Calculated properties

When the (01-12) surface plane of Ni15BeSi24 in P3m1, no. 156 (ISPIN = 1) is calculated with DFT (r2SCAN), the surface energy σ is 1.76 J m-2.
When the (10-1) surface of Pt3Si in C2/m is calculated with DFT (r2SCAN), the surface energy σ is 1.58 J m-2.
We ran DFT (r2SCAN) on the (100) surface of Sr3Al2O6 in C2/c and found that its surface energy σ is 0.84 J m-2.
We ran DFT (r2SCAN) on the (111) surface plane of Nb3SnH in Ama2, no. 40 and found that its surface energy σ is 2.08 J m-2.
We ran DFT (r2SCAN) on the (22-1) surface plane of Mg8Cd8Te3Se12S in C2, no. 5 and found that its surface energy σ is 0.42 J m-2.
When the (021) surface of K2Th2Se5 in Cmcm is calculated with r2SCAN+rVV10 (remark: may be polar), the surface energy σ is 0.63 J m-2.
We ran DFT (r2SCAN) on the (111) surface plane of Ca2Mn2As2O in C2/m, no. 12 and found that its surface energy σ is 0.61 J m-2.
When the (010) surface plane of AgSn2Te3 in Immm, no. 71 is calculated with r2SCAN+rVV10, the surface energy σ is 0.39 J m-2.
When the (201) surface of MgNi2P in Pnma (no spin) is calculated with DFT (r2SCAN), the surface energy σ is 1.43 J m-2.
When the (11-26) surface plane of ScWN3 in R3c, no. 161 is calculated with DFT (r2SCAN), the surface energy σ is 1.66 J m-2.
When the (110) surface plane of AgCdSb in F-43m, no. 216 is calculated with DFT (r2SCAN), the surface energy σ is 0.56 J m-2.
When the (10-10) surface plane of Sc3Ir2In3 in P-62m, no. 189 is calculated with r2SCAN+rVV10, the surface energy σ is 1.53 J m-2.
When the (100) surface plane of PaZrCo in Fddd, no. 70 (ISPIN = 1) is calculated with DFT (r2SCAN), the surface energy σ is 1.80 J m-2.
When the (10-13) surface plane of NbAl2 in P6_3/mmc, no. 194 is calculated with DFT (r2SCAN), the surface energy σ is 1.65 J m-2.
When the (5-3-22) surface plane of MgAg12Zn6 in R-3, no. 148 is calculated with DFT (r2SCAN), the surface energy σ is 1.04 J m-2.
When the (001) surface of Te5O4F22 in I41/a is calculated with r2SCAN+rVV10, the surface energy σ is 0.10 J m-2.
When the (331) surface plane of Pd2ZrGa in Fm-3m, no. 225 is calculated with DFT (r2SCAN), the surface energy σ is 1.57 J m-2.
We ran DFT (r2SCAN) on the (201) surface of Er2Os in Pnma and found that its surface energy σ is 1.21 J m-2.
When the (110) surface plane of TaMo in Cmmm, no. 65 is calculated with DFT (r2SCAN), the surface energy σ is 3.17 J m-2.
We ran r2SCAN+rVV10 on the (0001) surface plane of Y3AlN2 in P6_3/mmc, no. 194 and found that its surface energy σ is 1.71 J m-2.
We ran r2SCAN+U on the (010) surface plane of CaNiGe2O6 in C2/c, no. 15 and found that its surface energy σ is 0.95 J m-2.
We ran DFT (r2SCAN) on the (110) surface of CdAu4Ge2S7 in Cc (remark: perhaps lowered by a distortion) and found that its surface energy σ is 0.21 J m-2.
When the (11-21) surface plane of Ta2V3Os in P6_3/mmc, no. 194 is calculated with DFT (r2SCAN), the surface energy σ is 3.34 J m-2.
When the (100) surface plane of spinel CdSc2Se4 is calculated with DFT (r2SCAN), the surface energy σ is 0.57 J m-2.
When the (001) surface plane of DyZrSb in I4/mmm, no. 139 is calculated with DFT (r2SCAN), the surface energy σ is 0.88 J m-2.
When the (111) surface plane of Ni3O2(BO3) in Pbam, no. 55 is calculated with DFT (r2SCAN), the surface energy σ is 1.31 J m-2.
When the (0001) surface plane of Y4As3 in R-3m, no. 166 is calculated with r2SCAN+D4, the surface energy σ is 0.85 J m-2.
When the (103) surface of Ta5Mo in P4/mmm is calculated with DFT (r2SCAN), the surface energy σ is 2.66 J m-2.
We ran DFT (r2SCAN) on the (211) surface plane of Ag7CuTa4Nb4O24 in I4mm, no. 107 (remark: perhaps lowered by a distortion) and found that its surface energy σ is 0.95 J m-2.
When the (11-1) surface of Ag4In4WO4(SeO4)7 in Cm is calculated with DFT (r2SCAN) (remark: perhaps lowered by a distortion), the surface energy σ is 0.47 J m-2.
We ran DFT (r2SCAN) on the (113) surface plane of Hf2Ti3Si4 in P4_12_12, no. 92 and found that its surface energy σ is 2.35 J m-2.
When the (011) surface plane of SrAl2S4 in Cccm, no. 66 is calculated with DFT (r2SCAN), the surface energy σ is 0.27 J m-2.